{"compound": "Ta3W4Mo2", "space_group": "P-3m1", "system": "(0001) surface, 16.5 Å film", "method": "WC", "D(E) averaged from about 0.2 eV below to about 0.2 eV above E_F [states/eV per atom]": 0.674}
{"compound": "intermetallic YbHg (110) surface", "space_group": "Pm-3m, #221", "system": "7.8 Å thick film", "method": "HSE06", "remark": "doubtful", "D(E) averaged from about 0.2 eV below to about 0.2 eV above E_F [states/eV per atom]": 0.726}
{"compound": "Sc3CoIn3Ge2 (scandium cobalt indium germanide)", "space_group": "P-62m, #189", "system": "(10-10) surface, 12.1 Å thick film", "method": "HSE06", "D(E) averaged from about 0.2 eV below to about 0.2 eV above E_F [states/eV per atom]": 0.369}
{"compound": "WCo3Al2", "space_group": "P4/mmm", "method": "HSE06", "D(E) averaged from about 0.2 eV below to about 0.2 eV above E_F [states/eV per atom]": 0.169}
{"compound": "TaV2N (tantalum vanadium nitride)", "space_group": "C2/m, #12", "system": "(001) surface, 8.4 Å thick film", "method": "AM05", "D(E) averaged from about 0.2 eV below to about 0.2 eV above E_F [states/eV per atom]": 0.801, "spin polarization around the Fermi energy [%]": -8.41, "max. atomic spin moment m_s [μB]": 1.583}
{"compound": "intermetallic Zr6Ru5Pd (001) surface", "space_group": "Immm, #71", "system": "20.7 Å thick film", "method": "r2SCAN", "D(E) averaged from about 0.2 eV below to about 0.2 eV above E_F [states/eV per atom]": 0.634}
{"compound": "intermetallic Mg2Pd3Sn (10-10) surface", "space_group": "P-3m1, #164", "system": "7.8 Å thick film", "method": "r2SCAN", "D(E) averaged from about 0.2 eV below to about 0.2 eV above E_F [states/eV per atom]": 0.401}
{"compound": "intermetallic ZnGa4Al5 (110) surface", "space_group": "P2/m, #10", "system": "4.1 Å thick film", "method": "LDA", "D(E) averaged from about 0.2 eV below to about 0.2 eV above E_F [states/eV per atom]": 0.426}